Calculated properties

We ran DFT-PBE on MoTaSi2 (Pmm2) (under an applied pressure of 2.5 GPa) and found that its volume is 15 Å³/atom.